{"compound": "N-incorporated SiO2 on Si(001)", "system": "regular Si-Si bond with added H (charge +1; 1.2 Å into the Si from the interface; nearest its centre are H at 0.1 Å, Si at 1.7 Å and Si at 1.7 Å) in a stack", "method": "PBEsol on HSE06 geometries", "remark": "atoms' shifts narrowly missed their lab check; one small model of the interface", "initial-state Si 2p binding-energy shift caused by the defect (one atom 3.2 Å from the defect's centre) [eV]": 0.53, "initial-state Si 2p binding-energy shift caused by the defect (one atom 3.3 Å from the defect's centre) [eV]": 0.46, "initial-state Si 2p binding-energy shift caused by the defect (one atom 3.4 Å from the defect's centre) [eV]": 0.46, "initial-state Si 2p binding-energy shift caused by the defect (one atom 3.5 Å from the defect's centre) [eV]": 0.52, "initial-state Si 2p binding-energy shift caused by the defect (one atom 3.8 Å from the defect's centre) [eV]": 0.37, "initial-state N 1s binding-energy shift caused by the defect (one atom 4.0 Å from the defect's centre) [eV]": 0.41}